Computed values

[r2SCAN meta-GGA] Co1 Cu1 In1 Sb1 (P2/m), uniaxial strain ∥ [010]: -0.8%: calculated band gap = 0.0 eV
[HSEsol] F5 Ge1 Sb1 (P1): calculated band gap = 5.5 eV
[HSE06 hybrid DFT] O8 Sb2 Sn1 Sr1 (C2/m): calculated band gap = 3.3 eV
[HISS] ordered Mg2Sc3Hf0.5Zr0.5 (I4/mmm): calculated band gap = 0.0 eV
[HSE06 hybrid DFT] double perovskite Sr2AlNbO6, +0.75% isotropic strain within the (111) plane: calculated band gap = 4.5 eV
[HSEsol] Fe1 Mn5 Ni8 Pt2 (P-1), under biaxial strain of -3% in the (001) plane, other dimensions fixed: calculated band gap = 0.0 eV
[DFT (PBEsol)] SrCo2GeP (Cm): calculated band gap = 0.0 eV
[evGW@r²SCAN] C4H8N2S3 (P21), under 3 GPa pressure: calculated band gap = 3.7 eV
[TM] As3 B2 Ga1 (P63mc): calculated band gap = 0.0 eV
[DFT (PBEsol)] Ca1 O4 Ru1 (I41/amd), -1% isotropic strain within the (001) plane: calculated band gap = 0.5 eV
[r²SCAN+D3(BJ)] C29H23OP (Cc), at 1 GPa: calculated band gap = 3.7 eV
[PBEsol+DMFT] Sr2CuNiO3Se (P4/nmm): calculated band gap = 0.0 eV
[HISS] C8H6Se2 (P21/c), under 1.5 GPa pressure: calculated band gap = 3.2 eV
[r2SCAN meta-GGA] Co2 Ir12 Ni1 (I4/m), +0.8% isotropic strain within the (001) plane: calculated band gap = 0.0 eV
[MS1] Ge2 Hf1 Ir2 Ni1 (P-4m2): calculated band gap = 0.0 eV
[HSE12s] C2H4Sb4 (P21/c), -1% isotropic strain within the (010) plane: calculated band gap = 0.0 eV
[B3LYP] TiSiC2 (P63mc): calculated band gap = 2.5 eV
[r2SCAN meta-GGA] NaAuO2 (Cmcm): calculated band gap = 1.4 eV
[GW (G0W0@r²SCAN)] Ag1 B1 Cd1 Hg1 Se4 (I-4): calculated band gap = 0.8 eV
[HSE06 hybrid DFT] ordered YAgZr0.5Ti0.5S4 (C2/m): calculated band gap = 1.1 eV
[OFR2] Ge7S2SeTe4 (R3m): calculated band gap = 0.3 eV
[HSE06 hybrid DFT] Y6Ir4AgAu (I4/mmm): calculated band gap = 0.0 eV
[SCAN+rVV10] Cu3 Mg1 S2 Se1 Te1 (Pm): calculated band gap = 0.0 eV
[HISS] C1 Ge1 (P3m1), under 2 GPa pressure: calculated band gap = 3.2 eV